Simulation summary

According to HSE06, LaCoGa2Bi (P4/mmm, no. 123) has a density of states within about 0.4 eV of the Fermi energy of 0.469 states/eV per atom, an isotropic shear modulus μ (Hill approximation) of 28.33 GPa, an E_VRH of 75.26 GPa, an elastic modulus C11 of 151.7 GPa, an elastic modulus C12 of 50.01 GPa and an elastic modulus C13 of 33.60 GPa.